{"formula": "PbSn3O8", "sg": "Pm, No. 6", "xc": "MS0", "remark": "doubtful: it includes the strain energy of another functional's geometry", "mixing enthalpy with respect to Pnma PbO2 and Pnma SnO2 [meV/atom]": 13.69}